Simulation summary

| crystal | case | functional | remark | result |
|---|---|---|---|---|
| amorphous In-Ga-Zn oxide (In:Ga:Zn = 1:1:2) | In atom (bonded to 6 O at 2.11 to 2.37 Å), defect-free, quenched sample 4 | HSE06 on r²SCAN geometries | such values missed their lab check, which had only other elements; a learned potential made the glass; the sign means little, as η is near 1 | C_Q (e²qQ/h) of ¹¹⁵In -166 MHz |
| non-crystalline In–Ga–Zn oxide with [In]:[Ga]:[Zn] = 3:1:1 | In atom (bonded to 6 O; 3.83 Å from the defect) at interstitial H (charge -1; as a hydroxyl; nearest metals In at 2.7 Å, In at 2.7 Å, In at 2.9 Å, In at 3.0 Å and Ga at 3.0 Å) | LAK on r²SCAN geometries | such values missed their lab check, which had only other elements; a learned potential made the glass; metals trap two of the electrons, and in HSE06 such forms are almost never as stable as charge +1 | C_Q (e²qQ/h) of ¹¹⁵In -266 MHz |
| non-crystalline In–Ga–Zn oxide with [In]:[Ga]:[Zn] = 2:1:1 | In atom (bonded to 6 O at 2.13 to 2.32 Å), pristine structure from quench run 6 | r²SCAN with semicore states | such values missed their lab check, which had only other elements; a learned potential made the glass | C_Q (e²qQ/h) of ¹¹⁵In 153 MHz |
| non-crystalline In–Ga–Zn oxide with [In]:[Ga]:[Zn] = 3:1:2 | In atom (bonded to 7 O; 3.87 Å from the defect) at an O vacancy (charge +2; the missing O was bonded to 2 In and 2 Zn; nearest metals Zn at 1.9 Å, In at 2.2 Å, In at 2.3 Å, Zn at 2.5 Å and In at 3.6 Å) | LAK on r²SCAN geometries | such values missed their lab check, which had only other elements; a learned potential made the glass | C_Q (e²qQ/h) of ¹¹⁵In -258 MHz |
| amorphous InGaZnO4 cooled from the melt at 3 K/ps | In atom (bonded to 5 O; 3.95 Å from the defect) at an O vacancy holding two H (charge +2; as one H on metal and a hydroxyl; the missing O was bonded to 1 In, 1 Ga and 1 Zn; nearest metals In at 2.0 Å, Ga at 2.0 Å, Zn at 2.5 Å, Zn at 2.9 Å and Ga at 2.9 Å) | DFT-r2SCAN | such values missed their lab check, which had only other elements; a learned potential made the glass | C_Q (e²qQ/h) of ¹¹⁵In -142 MHz; asymmetry parameter η of the electric field gradient tensor 0.60 |
| non-crystalline In–Ga–Zn oxide with [In]:[Ga]:[Zn] = 10:1:1 | In atom (bonded to 6 O; 2.96 Å from the defect) at interstitial H (charge +1; as a hydroxyl; nearest metals In at 2.6 Å, In at 2.6 Å, In at 3.0 Å, In at 3.1 Å and In at 3.2 Å) | LAK on r²SCAN geometries | such values missed their lab check, which had only other elements; a learned potential made the glass; includes a lasting rearrangement of the glass | C_Q (e²qQ/h) of ¹¹⁵In 220 MHz |
| non-crystalline In–Ga–Zn oxide with [In]:[Ga]:[Zn] = 4:1:1 | In atom (bonded to 6 O; 3.17 Å from the defect) at interstitial H (charge +1; as a hydroxyl; nearest metals Zn at 2.3 Å, In at 2.6 Å, Ga at 2.7 Å, In at 2.7 Å and In at 2.9 Å) | LAK on r²SCAN geometries | such values missed their lab check, which had only other elements; a learned potential made the glass; includes a lasting rearrangement of the glass | C_Q (e²qQ/h) of ¹¹⁵In -153 MHz |
| non-crystalline In–Ga–Zn oxide with [In]:[Ga]:[Zn] = 5:1:3 | In atom (bonded to 6 O at 2.13 to 2.32 Å), pristine structure from quench run 4 | LAK on r²SCAN geometries | such values missed their lab check, which had only other elements; a learned potential made the glass | C_Q (e²qQ/h) of ¹¹⁵In 113 MHz |
| amorphous In-Ga-Zn oxide (In:Ga:Zn = 2:2:1) | In atom (bonded to 6 O; 2.55 Å from the defect) at interstitial H (charge +1; as a hydroxyl; nearest metals Ga at 2.5 Å, Ga at 2.5 Å, In at 2.6 Å, Ga at 2.7 Å and In at 3.1 Å) | HSE06 on r²SCAN geometries | such values missed their lab check, which had only other elements; a learned potential made the glass | C_Q (e²qQ/h) of ¹¹⁵In -364 MHz |
| non-crystalline In–Ga–Zn oxide with [In]:[Ga]:[Zn] = 4:2:3 | In atom (bonded to 7 O; to 6 O without the defect; 2.84 Å from the defect) at interstitial H (charge +1; as a hydroxyl; nearest metals In at 2.7 Å, Ga at 2.7 Å, In at 2.8 Å, In at 2.8 Å and Ga at 3.2 Å) | DFT-r2SCAN | such values missed their lab check, which had only other elements; a learned potential made the glass | C_Q (e²qQ/h) of ¹¹⁵In -203 MHz; asymmetry parameter η of the electric field gradient tensor 0.66 |
| amorphous In2O3 | In atom (bonded to 6 O; 3.89 Å from the defect) at interstitial H (charge -1; as a hydroxyl; nearest metals In at 2.9 Å, In at 2.9 Å, In at 2.9 Å, In at 3.0 Å and In at 3.0 Å) | DFT-r2SCAN | such values missed their lab check, which had only other elements; a learned potential made the glass; it may ionize in a larger cell; metals trap two of the electrons, and in HSE06 such forms are almost never as stable as charge +1; includes a lasting rearrangement of the glass; the sign means little, as η is near 1 | C_Q (e²qQ/h) of ¹¹⁵In -271 MHz; asymmetry parameter η of the electric field gradient tensor 0.90 |
| amorphous In-Ga oxide (In:Ga = 3:1) | In atom (bonded to 6 O; to 7 O without the defect; 3.25 Å from the defect) at an O vacancy holding one H (charge -1; as H on metal; the missing O was bonded to 2 In and 1 Ga; nearest metals In at 2.0 Å, In at 2.0 Å, In at 3.4 Å, In at 3.4 Å and In at 3.5 Å) | LAK on r²SCAN geometries | such values missed their lab check, which had only other elements; a learned potential made the glass; metals trap two of the electrons, and in HSE06 such forms are almost never as stable as charge +1 | C_Q (e²qQ/h) of ¹¹⁵In 156 MHz |
| amorphous In-Ga-Zn oxide (In:Ga:Zn = 1:3:2) | In atom (bonded to 5 O; 2.56 Å from the defect) at an O vacancy holding one H (charge +1; as H on metal; the missing O was bonded to 2 In, 1 Ga and 1 Zn; nearest metals Ga at 1.7 Å, In at 2.1 Å, In at 2.6 Å, Zn at 2.6 Å and Ga at 3.7 Å) | LAK on r²SCAN geometries | such values missed their lab check, which had only other elements; a learned potential made the glass | C_Q (e²qQ/h) of ¹¹⁵In 427 MHz |
| non-crystalline In–Ga–Zn oxide with [In]:[Ga]:[Zn] = 1:2:1 | In atom (bonded to 6 O; 3.48 Å from the defect) at interstitial H (charge -1; as H on metal; nearest metals In at 1.8 Å, Ga at 2.2 Å, Ga at 2.7 Å, Zn at 3.1 Å and In at 3.1 Å) | HSE06 on r²SCAN geometries | such values missed their lab check, which had only other elements; a learned potential made the glass; usually not the lowest form at this charge | C_Q (e²qQ/h) of ¹¹⁵In 105 MHz |
| amorphous oxide of In and Ga in the atomic ratio 1:1 | In atom (bonded to 6 O; 3.81 Å from the defect) at an O vacancy (charge +2; the missing O was bonded to 2 In and 1 Ga; nearest metals In at 2.1 Å, In at 2.4 Å, Ga at 2.6 Å, Ga at 3.6 Å and In at 3.7 Å) | LAK on r²SCAN geometries | such values missed their lab check, which had only other elements; a learned potential made the glass; includes a lasting rearrangement of the glass | C_Q (e²qQ/h) of ¹¹⁵In -277 MHz |
| amorphous oxide of In and Ga in the atomic ratio 2:1 | In atom (bonded to 5 O at 2.03 to 2.19 Å), pristine structure from quench run 2 | DFT-r2SCAN | such values missed their lab check, which had only other elements; a learned potential made the glass | C_Q (e²qQ/h) of ¹¹⁵In 160 MHz; asymmetry parameter η of the electric field gradient tensor 0.39 |
| non-crystalline In–Ga–Zn oxide with [In]:[Ga]:[Zn] = 1:3:6 | In atom (with a share of the trapped electrons; neighbours O at 2.17, 2.17, 2.18 and 2.35 Å; nearest metal Zn at 2.91 Å; 5.68 Å from the defect) at interstitial H (charge -1; as a hydroxyl; nearest metals Ga at 2.3 Å, Zn at 2.4 Å, Zn at 2.7 Å, Zn at 2.8 Å and In at 3.0 Å) | HSE06 on r²SCAN geometries | such values missed their lab check, which had only other elements; a learned potential made the glass; metals trap two of the electrons, and in HSE06 such forms are almost never as stable as charge +1; the sign means little, as η is near 1 | C_Q (e²qQ/h) of ¹¹⁵In -187 MHz; asymmetry parameter η of the electric field gradient tensor 0.98 |
| amorphous oxide of In and Zn in the atomic ratio 5:1 | In atom (bonded to 6 O; 2.63 Å from the defect) at interstitial H (charge +1; as a hydroxyl; nearest metals In at 2.6 Å, In at 2.7 Å, In at 2.7 Å, In at 2.8 Å and In at 3.0 Å) | HSE06 on r²SCAN geometries | such values missed their lab check, which had only other elements; a learned potential made the glass | C_Q (e²qQ/h) of ¹¹⁵In -78 MHz |
| amorphous In-Zn oxide (In:Zn = 1:3) | In atom (bonded to 5 O; to 6 O without the defect; 2.31 Å from the defect) at an O vacancy (charge +2; the missing O was bonded to 2 In and 1 Zn; nearest metals In at 2.3 Å, Zn at 2.3 Å, In at 2.7 Å, Zn at 2.8 Å and Zn at 2.9 Å) | DFT-r2SCAN | such values missed their lab check, which had only other elements; a learned potential made the glass | C_Q (e²qQ/h) of ¹¹⁵In -267 MHz; asymmetry parameter η of the electric field gradient tensor 0.76 |
| non-crystalline In–Ga–Zn oxide with [In]:[Ga]:[Zn] = 1:4:1 | In atom (bonded to 5 O at 2.02 to 2.56 Å), pristine structure from quench run 1 | LAK on r²SCAN geometries | such values missed their lab check, which had only other elements; a learned potential made the glass | C_Q (e²qQ/h) of ¹¹⁵In 287 MHz |
| amorphous oxide of In and Ga in the atomic ratio 1:2 | In atom (bonded to 5 O; 3.44 Å from the defect) at an O vacancy (charge +2; the missing O was bonded to 1 In and 2 Ga; nearest metals In at 1.9 Å, Ga at 2.0 Å, Ga at 2.1 Å, In at 3.3 Å and In at 3.4 Å) | LAK on r²SCAN geometries | such values missed their lab check, which had only other elements; a learned potential made the glass; includes a lasting rearrangement of the glass | C_Q (e²qQ/h) of ¹¹⁵In -209 MHz |